Computed values

When AlFe₂BiO₆ (space group R3, No. 146) ((0001)-plane biaxial strain: -2.4%, cell clamped out of plane) is calculated with PET-OMat-S (machine-learned potential), the strain energy per atom is 17.78 meV atom⁻¹ and the mean in-plane stress σ∥ (positive = tensile) is -10.90 GPa.

When GaScO₃ (space group P6₃/mmc, No. 194) ((112̄0) plane strained biaxially by -2.4%) is calculated with LDA, the strain energy per atom is 11.65 meV atom⁻¹ and the mean in-plane stress σ∥ (positive = tensile) is -7.146 GPa.

We ran PET-OMat-S (machine-learned potential) on Al₂Au₂Th (space group P4/nmm, No. 129) ((110) plane strained biaxially by -0.75%) and found that its strain energy per atom is 1.211 meV atom⁻¹ and its mean in-plane stress σ∥ (positive = tensile) is -1.274 GPa.

We ran SevenNet-0 (machine-learned potential) on Ga2AsBi (space group P3m1) (+2% uniaxial strain along [1-100]) and found that its strain energy per atom is 1.283 meV atom⁻¹ and its uniaxial stress (tension positive) is 0.741 GPa.